Computed values

With PBE0-D3(BJ)//ωB97X-D3(BJ), we obtain for the gas-phase electron-impact dissociative ionization TaHF3 + e⁻ → H⁺ + TaF3 + 2e⁻ (remark: not checked against measurements) a thermodynamic energy threshold E_thr at 0 K of 16.27 eV.

With PBE0-D3(BJ)//ωB97X-D3(BJ), we obtain for the gas-phase ion-pair formation e⁻ + Si(OtBu)3 → Si(OtBu)2⁺ + OtBu⁻ + e⁻ (remark: not checked against measurements) a thermodynamic energy threshold E_thr at 0 K of 9.02 eV.

Calculations on dissociative electron capture by gaseous GaCl(NH2)2 to give Ga(NH2)2⁻ and atomic chlorine with ωB97M-V//ωB97X-D3(BJ) (remark: not checked against measurements) yield a thermodynamic energy threshold E_thr at 0 K of 3.11 eV.

Calculations on the gas-phase ion-pair formation e⁻ + TaEtCl3 → TaCl3⁻ + C2H5⁺ + e⁻ with r2SCAN-D4//ωB97X-D3(BJ) (remark: not checked against measurements; a ground state's spin is unsure) yield a thermodynamic energy threshold E_thr at 0 K of 9.57 eV.

Calculations on the reaction NH2I(g) + e⁻ → NH2⁺(g) + I(g) + 2e⁻ with r2SCAN-D4//ωB97X-D3(BJ) (remark: not checked against measurements) yield a thermodynamic energy threshold E_thr at 0 K of 12.79 eV.

Calculations on the gas-phase dissociative electron attachment e⁻ + Al(EtCp) → Al⁻ + EtCp with PBE0-D3(BJ)//ωB97X-D3(BJ) (remark: not checked against measurements) yield a thermodynamic energy threshold E_thr at 0 K of 3.38 eV.

With ωB97M-V//ωB97X-D3(BJ), we obtain for the reaction RhOF(g) + e⁻ → RhO⁺(g) + F(g) + 2e⁻ (remark: not checked against measurements) a thermodynamic energy threshold E_thr at 0 K of 12.72 eV.

Calculations on the gas-phase dissociative electron attachment e⁻ + GaH(OtBu) → GaH + OtBu⁻ with B2GP-PLYP-D3(BJ)//ωB97X-D3(BJ) (remark: not checked against measurements) yield a thermodynamic energy threshold E_thr at 0 K of 0.73 eV.

With B2GP-PLYP-D3(BJ)//ωB97X-D3(BJ), we obtain for the gas-phase dissociative ionization e⁻ + W(NtBu)(NMe2) → W(NtBu) + NMe2⁺ + 2 e⁻ (remark: not checked against measurements; a ground state's spin is unsure; spin-contaminated; the ion is taken intact, though it has a lower isomer) a thermodynamic energy threshold E_thr at 0 K of 12.32 eV.

Calculations on the gas-phase dissociative ionization e⁻ + ReO2 → ReO⁺ + O + 2 e⁻ with ωB97M-V//ωB97X-D3(BJ) (remark: not checked against measurements; a ground state's spin is unsure) yield a thermodynamic energy threshold E_thr at 0 K of 15.16 eV.

With B2GP-PLYP-D3(BJ)//ωB97X-D3(BJ), we obtain for the gas-phase dissociative ionization e⁻ + nBuSH → nBu⁺ (rearranged) + SH + 2 e⁻ (parent molecule: 1-butanethiol) (remark: not checked against measurements) a thermodynamic energy threshold E_thr at 0 K of 10.09 eV.

Calculations on the gas-phase ion-pair formation e⁻ + SiMe(OH) → SiMe⁺ + OH⁻ + e⁻ with CCSD(T)//ωB97X-D3(BJ) (remark: not checked against measurements) yield a thermodynamic energy threshold E_thr at 0 K of 10.48 eV.

With B2GP-PLYP-D3(BJ)//ωB97X-D3(BJ), we obtain for the gas-phase dissociative electron attachment e⁻ + InH2(OEt) → InH2 + OEt⁻ (remark: not checked against measurements) a thermodynamic energy threshold E_thr at 0 K of 1.78 eV.

Calculations on the gas-phase dissociative electron attachment e⁻ + AlEt2Cl → AlEt2 + Cl⁻ with PBE0-D3(BJ)//ωB97X-D3(BJ) (remark: not checked against measurements) yield a thermodynamic energy threshold E_thr at 0 K of 1.62 eV.

Calculations on the gas-phase dissociative ionization e⁻ + SnEtCl → SnCl + C2H5⁺ + 2 e⁻ with ωB97M-V//ωB97X-D3(BJ) (remark: not checked against measurements) yield a thermodynamic energy threshold E_thr at 0 K of 10.15 eV.

Calculations on the gas-phase dissociative ionization e⁻ + SiMeF → SiMe + F⁺ + 2 e⁻ with CCSD(T)//ωB97X-D3(BJ) (remark: not checked against measurements) yield a thermodynamic energy threshold E_thr at 0 K of 23.64 eV.